{"formula": "beryllium polonide", "sg": "No. 186", "case": "(10-10) face", "xc": "r2SCAN", "surface energy γ [J/m^2]": 0.31}
{"formula": "B2 VMn", "case": "(111) face", "xc": "r2SCAN", "surface energy γ [J/m^2]": 2.60}
{"formula": "double perovskite Cs₂TlAgCl₆", "case": "(110) face", "xc": "r²SCAN+rVV10", "surface energy γ [J/m^2]": 0.31}
{"formula": "Ba₃TiO₅", "sg": "No. 130", "case": "(101) face", "xc": "r2SCAN", "surface energy γ [J/m^2]": 0.66}
{"formula": "Th₅Si₄", "sg": "No. 191", "case": "(21-30) face", "xc": "r2SCAN", "surface energy γ [J/m^2]": 1.46}
{"formula": "Cs₂AuSi", "sg": "No. 121", "case": "(110) face", "xc": "r2SCAN", "surface energy γ [J/m^2]": 0.08}
{"formula": "HfNiB₂", "sg": "No. 63", "case": "(151) face, without spin polarization", "xc": "r2SCAN", "surface energy γ [J/m^2]": 2.85}
{"formula": "PtGe2O6", "sg": "P42/mnm", "case": "(110) surface", "xc": "r2SCAN", "surface energy γ [J/m^2]": 1.33}